Q: What does GGA-PBEsol give for a single Cu adatom on Ru(0001) with a quarter monolayer of N (remark: not checked against measurements; the added element's arrangement is assumed)?
A: The E_a for hopping along the fast-diffusion direction is 0.153 eV.

Task: estimate the r2SCAN+rVV10 result for a single Ru adatom on Co(0001) with 0.25 ML Sn substituted into the top layer (remark: not checked against measurements; the added element's arrangement is assumed).
Answer: E_a for hopping along the fast-diffusion direction 0.763 eV and energy barrier for the exchange mechanism with a surface atom 1.343 eV

Task: estimate the RPBE result for Ru/Cu(110) (single adatom, 3% biaxial compression) (remark: not checked against measurements; the adatom is metastable, as it's lower once it enters or rearranges the surface).
Answer: E_a for hopping along the fast-diffusion direction 0.353 eV, second-lowest directional hopping barrier for surface diffusion 1.773 eV and energy barrier for the exchange mechanism with a surface atom 0.168 eV

Task: estimate the rev-vdW-DF2 result for an adsorbed Pd monomer on the p(2×2) buckled-dimer phase of clean Si(100) (remark: the same calculation in r2SCAN+rVV10 missed its lab check on barriers).
Answer: E_a for hopping along the fast-diffusion direction 0.441 eV and second-lowest directional hopping barrier for surface diffusion 0.527 eV

Task: estimate the RPBE result for Ir/W(110) (single adatom, 3% biaxial compression) (remark: not checked against measurements).
Answer: E_a for hopping along the fast-diffusion direction 0.886 eV

Task: estimate the RPBE result for a single Mo adatom on Mo(110) under 3% of biaxial compression (remark: not checked against measurements).
Answer: E_a for hopping along the fast-diffusion direction 0.561 eV

Task: estimate the RPBE result for a single C adatom on Al(111) (remark: the same calculation in r2SCAN+rVV10 missed its lab check on barriers).
Answer: E_a for hopping along the fast-diffusion direction 0.551 eV

Task: estimate the rev-vdW-DF2 result for Mo/MgO(100) (single adatom, bare surface) (remark: the same calculation in r2SCAN+rVV10 missed its lab check on barriers).
Answer: E_a for hopping along the fast-diffusion direction 0.141 eV

Task: estimate the RPBE result for a single Ti adatom on a (1×1) Ti monolayer on Ta(110) (remark: not checked against measurements; functionals disagree on its spin; the added element's arrangement is assumed).
Answer: E_a for hopping along the fast-diffusion direction 0.048 eV

Task: estimate the r2SCAN+rVV10 result for an isolated Zn adatom on single-layer MoS2 (remark: this method missed its lab check on barriers).
Answer: E_a for hopping along the fast-diffusion direction 0.019 eV

Task: estimate the rev-vdW-DF2 result for a single molybdenum adatom on the (111) surface of TiN with a full monolayer of oxygen where the next nitrogen layer would be (remark: the same calculation in r2SCAN+rVV10 missed its lab check on barriers; an idealized termination).
Answer: E_a for hopping along the fast-diffusion direction 1.366 eV

Q: What does r2SCAN+rVV10 give for Al/NiAl(110) (single adatom, bare surface) (remark: this method missed its lab check on barriers)?
A: The E_a for hopping along the fast-diffusion direction is 0.385 eV and the second-lowest directional hopping barrier for surface diffusion is 0.626 eV.

Q: What does r2SCAN+rVV10 give for an isolated Pt adatom on Pt(111) biaxially compressed by 3% (remark: not checked against measurements; the program warned about an electronic state)?
A: The E_a for hopping along the fast-diffusion direction is 0.287 eV.

Task: estimate the GGA-PBEsol result for Mg/graphene (single adatom) (remark: the same calculation in r2SCAN+rVV10 missed its lab check on barriers).
Answer: E_a for hopping along the fast-diffusion direction 0.005 eV

Task: estimate the r2SCAN+rVV10 result for Cu/β-Mo2N(001) (single adatom, clean surface) (remark: this method missed its lab check on barriers; the slab's magnetism may be an artefact).
Answer: E_a for hopping along the fast-diffusion direction 1.031 eV and second-lowest directional hopping barrier for surface diffusion 1.077 eV

Task: estimate the r2SCAN+rVV10 result for a single W atom adsorbed on Ir(111) (remark: this method missed its lab check on barriers).
Answer: E_a for hopping along the fast-diffusion direction 0.668 eV